Compound, Case, Theory, Remark, s-like net spin within the atom's PAW radius [electrons], p spin population ρ_p inside the atom's PAW sphere [electrons]
amorphous InGaZnO4 quenched at 270 K/ps, "O atom (neighbours Ga at 1.82 Å (which has 4 O), In at 2.11 Å (5 O), In at 2.12 Å (4 O); 2.46 Å from the defect) at an O vacancy holding one H (charge 0; as H on metal; the missing O was bonded to 1 In, 1 Ga and 1 Zn; nearest metals Zn at 1.7 Å, In at 2.1 Å, Ga at 2.5 Å, Zn at 3.2 Å and Zn at 3.5 Å)", LAK on r2SCAN geometries, a learned potential made the glass; this form is never the stable one in HSE06, 0.004, 0.057